1. Ba1 Co2 Gd1 O5 (P4/mmm, tetragonal): r²SCAN+U enthalpy of formation -2.35 eV per atom